First-principles data

PBE predicts that AlAg (space group P4/nmm) (remark: doubtful: it includes the strain energy of another functional's geometry) has a heat of formation of -0.06 eV/atom.

PBEsol+D3 predicts that Al<sub>2</sub>Ga<sub>2</sub>NP<sub>3</sub> (space group Pm) (remark: doubtful: it includes the strain energy of another functional's geometry) has a heat of formation of -0.52 eV/atom.

PBE predicts that LaCaNaI<sub>6</sub> (space group P312) has a heat of formation of -1.60 eV/atom.

PBEsol gives a sheet of Zr3SSe2Te3 (remark: doubtful: it includes the strain energy of another functional's geometry) a heat of formation of -1.15 eV/atom.

PBE predicts that Ba<sub>2</sub>CsPCl<sub>2</sub> (space group P-6m2) has a heat of formation of -1.72 eV/atom.

revPBE gives Hf2Si2PBr (space group P4mm) a heat of formation of -0.65 eV/atom.

PET-OMAD-S (machine-learned potential) gives Cu<sub>2</sub>AuBr<sub>3</sub> (space group P3m1) a heat of formation of -0.15 eV/atom.

r²SCAN gives SnNa<sub>2</sub>Br<sub>3</sub>I<sub>3</sub> (space group Fmm2) (remark: doubtful: it includes the strain energy of another functional's geometry) a heat of formation of -1.11 eV/atom.

PBE gives FeMn2Sn (space group Fm-3m) a heat of formation of 0.11 eV/atom.

optB88-vdW gives Sn<sub>5</sub>C<sub>4</sub>Ge (space group P3m1) (remark: doubtful: it includes the strain energy of another functional's geometry) a heat of formation of 0.84 eV/atom.

PBEsol gives Cu<sub>2</sub>Pt<sub>2</sub>Co (space group R3m) a heat of formation of -0.03 eV/atom.

r²SCAN predicts that AlW<sub>6</sub>SiC<sub>4</sub> (space group P-6m2) (remark: doubtful: it includes the strain energy of another functional's geometry) has a heat of formation of 0.17 eV/atom.

SevenNet-0+D3(BJ) (machine-learned potential) gives cubic lanthanum indate a heat of formation of -2.32 eV/atom.

PBEsol predicts that Nb<sub>3</sub>Ta<sub>2</sub>P<sub>5</sub> (space group C2/m) has a heat of formation of -0.64 eV/atom.

PBEsol predicts that Pt<sub>3</sub>FeHf<sub>2</sub> (space group R-3m) has a heat of formation of -0.74 eV/atom.

PBE+U gives KTl2VF6 (space group P-1) a heat of formation of -2.77 eV/atom.